KInO$_2$ (space group P6$_3$/mmc)
functional: r2SCAN
ΔE$_f$: -1.84 eV/atom

TaMoN (space group P4/nmm)
functional: RPA@r2SCAN
ΔE$_f$: -0.83 eV/atom

CuAuNiSn$_2$ (space group P3m1)
functional: LAK
remark: doubtful: it includes the strain energy of another functional's geometry
ΔE$_f$: 0.08 eV/atom

SrZrN$_2$ (space group R$\bar{3}$m)
functional: SCAN+rVV10
remark: doubtful: it includes the strain energy of another functional's geometry
ΔE$_f$: -1.66 eV/atom

RbF (space group Cmcm)
functional: r2SCAN+rVV10
ΔE$_f$: -2.90 eV/atom
measured: RbF (Fm-3m): formation enthalpy -557.7 kJ/mol (298 K)

Pt2Mg3Ag3 (space group R-3m), 1 + 1 superlattice
functional: rSCAN
ΔE$_f$: -0.36 eV/atom

ScNbN$_2$ (space group P6$_3$/mmc)
functional: RPA@r2SCAN
ΔE$_f$: -1.77 eV/atom

CoNiCuAl$_3$ (space group Pmmm), 1 + 1 superlattice
functional: PBEsol
ΔE$_f$: -0.51 eV/atom

MnFeNi$_4$Si$_2$ (space group P4/mmm)
functional: PBEsol
ΔE$_f$: -0.38 eV/atom

MoWAl$_{10}$ (space group P321), 2 + 2 superlattice
functional: BLYP
ΔE$_f$: -0.21 eV/atom

Mo$_3$W$_3$Si$_2$ (space group R$\bar{3}$), 2 + 2 superlattice
functional: vdW-DF3-opt1
ΔE$_f$: -0.19 eV/atom

ZrCuGeP (space group P4/nmm)
functional: r2SCAN
ΔE$_f$: -0.76 eV/atom

Ta$_3$Ru (space group Cmcm)
functional: HSE06
ΔE$_f$: -0.34 eV/atom

Cs$_3$RbSn$_4$Sb$_4$ (space group Cm)
functional: r2SCAN
ΔE$_f$: -0.43 eV/atom

BaCaHg$_2$Ge$_2$ (space group P$\bar{6}$m2), 2 + 2 superlattice
functional: r2SCAN
ΔE$_f$: -0.57 eV/atom

Ta2Co (space group I4/mcm)
functional: r2SCAN
ΔE$_f$: -0.19 eV/atom